{"compound": "a-SiN:H with 20 at.% H (Si44N62H26 model)", "system": "reaction Si-N + HBr → Si-Br + H-N of one molecule with one Si-N bond, at one 1.74 Å bond picked as typical, with the attacked Si bonded to 4 N, and the leaving N to 3 Si at angles of 116° and 126° to the bond", "method": "PBE0-D3(BJ) on r2SCAN+rVV10 geometries", "remark": "the same calculation in r2SCAN+rVV10 missed its lab check on reaction energies; the glass is a bond-switching model; the molecule splits at another bond first", "reaction energy ΔE referenced to the isolated molecule and the bare glass, negative if favorable [eV]": 0.88}
{"compound": "bare W(110) slab", "system": "reaction Hf(NMe2)4 → C8H23HfN4* + H* (by C-H scission; Hf(NMe2)4 = tetrakis(dimethylamido)hafnium), 1.13 nm² cell", "method": "RPBE//r2SCAN+rVV10", "remark": "not checked against measurements", "reaction energy to the adsorbed products, relative to the separated reactants [eV]": -0.83}
{"compound": "Ti(NH)Br3* → TiBr3* + NH* on N/Ti-terminated TiN(100)", "method": "rev-vdW-DF2", "remark": "this method puts whole depositions too far uphill", "ΔrE for separately adsorbed species [eV]": 2.01}
{"compound": "H-covered 4H-SiC(0001) with bilayer steps, apart from the reacting sites", "system": "reaction SiH2(g) → SiH2* (addition to dangling bonds; one Si atom bonds to the bare site) at a bare C atom at a step's edge, a neighbouring C bears H, 2.62 nm² cell", "method": "ωB97M-V//r2SCAN+rVV10 with a CCSD(T) cluster correction", "remark": "not checked against measurements; a structure isn't fully relaxed", "ΔE_rxn from the separated reactants to the product [eV]": -3.07}
{"compound": "(100) crystal plane of beta-phase ZrF4, as a surface", "system": "ligand transfer F* + AlCl(CH3)2 → CH3* + AlFCl(CH3), which hands CH3 to a top Zr atom (originally bonded to 6 F; already with 2 CH3 in place of as many F), 1.54 nm² cell", "method": "rev-vdW-DF2//r2SCAN+rVV10", "remark": "not checked against measurements; the ligand ends on another atom", "reaction energy ΔE = E(separated products) − E(separated reactants) [eV]": 1.20, "desorption energy (E_des) of the gas-phase product [eV]": 0.57}
{"compound": "the reaction Ta(N(CH3)2)4(NH)* → Ta(N(CH3)2)4* + NH* on N-terminated ε-TaN(10-11)", "method": "optB88-vdW//rev-vdW-DF2", "remark": "this method puts whole depositions too far uphill", "ΔrE for separately adsorbed species [eV]": -0.52}
{"compound": "amorphous Al2O3 surface bearing 7.2 OH groups per nm²", "system": "reaction O-H* + Ru(EtCp)2 → O-Ru(EtCp)* + EtCpH (Ru(EtCp)2 = bis(ethylcyclopentadienyl)ruthenium) at a full inhibitor layer of acetylacetone (enol) (bound by Hacac + OH* → C5H7O2* + H2O; 3.6 per nm²), less one molecule per cell,, 1.11 nm² cell", "method": "rev-vdW-DF2//r2SCAN+rVV10", "remark": "not checked against measurements; one patch of a glass that a learned potential made; the separated products may be too high; the slab has a lower form", "net reaction energy with reactants and products at infinite separation [eV]": 2.70}
{"compound": "the reaction chain-C6* → 2 CCC* on Al/Rh-terminated RhAl(110)", "system": "chain-C6: a chain of bare carbon atoms", "method": "r2SCAN+rVV10//rev-vdW-DF2", "remark": "not checked against measurements", "ΔrE for separately adsorbed species [eV]": 1.65}
{"compound": "decomposition of surface-bound HCHO to surface-bound HCO and H on Ir(111) with 3.9 coadsorbed CH per nm²", "system": "1.03 nm² cell", "method": "rev-vdW-DF2", "remark": "not checked against measurements", "ΔrE for separately adsorbed species [eV]": -0.57}
{"compound": "elementary step CH3N(C)CH2CNCH3* + * → CH3N(C)CH2CNCH2* + H* on Ni(111)", "method": "RPBE//rev-vdW-DF2", "remark": "not checked against measurements", "ΔrE for separately adsorbed species [eV]": 0.63}
{"compound": "non-crystalline CaMgSi2O6", "system": "reaction Si-O + H2O → Si-OH + H-O of one molecule with one Si-O bond, mean over 3 typical bonds", "method": "rev-vdW-DF2 on r2SCAN+rVV10 geometries", "remark": "the same calculation in r2SCAN+rVV10 missed its lab check on reaction energies; a learned potential made the glass; the search is unsure in glasses with a metal; at some sites the attacked bond doesn't fully break; at some sites it includes a lasting rearrangement of the glass", "reaction energy ΔE referenced to the isolated molecule and the bare glass, negative if favorable [eV]": 0.42}
{"compound": "bare Mo(110) slab", "system": "reaction Mo(CO)6 → Mo(CO)5* + CO* at a full inhibitor layer of 1,3-dimethylimidazol-2-ylidene (bound by IMe → C5H7N2* + ½ H2; 2.6 per nm²), 1.54 nm² cell", "method": "optB88-vdW//r2SCAN+rVV10", "remark": "not checked against measurements; the inhibitors move aside, over an unknown barrier", "reaction energy to the adsorbed products, relative to the separated reactants [eV]": -1.28}